Crystal & System & Functional & Remark & Result \\
\hline
(0001)-oriented α-quartz (SiO$_{2}$) with 9.7 × 10¹⁴ geminal surface hydroxyls per cm² & etch step (*O)Si(OH)3 + H2O(g) + NH3(g) → *OH + NH3(g) + Si(OH)4(g) (H2O breaking the last Si-O back bond, with NH3 as the proton's relay; once the site has reacted with 1 H2O), 1.44 nm² cell & r2SCAN+rVV10 & - & highest occupied level of the slab relative to the vacuum level before reaction -7.94 eV; vacuum-aligned LUMO level of the starting slab -1.64 eV \\
slab of Si(111) whose top-layer atoms are each capped with one H & etch step (*Si)GeH2(OH) → *Si(OH) + GeH2(g) (GeH2 leaving), 1.15 nm² cell & r2SCAN+rVV10 & its k-points omit Γ, so the gap may be too wide & highest occupied level of the slab relative to the vacuum level before reaction -5.33 eV; vacuum-aligned LUMO level of the starting slab -3.90 eV; E$_{HOMO}$ of the reacted slab (E$_{vac}$ = 0, any gas product removed) -4.98 eV; lowest unoccupied energy level of the slab relative to vacuum after the reaction step and removal of any gaseous product -3.56 eV \\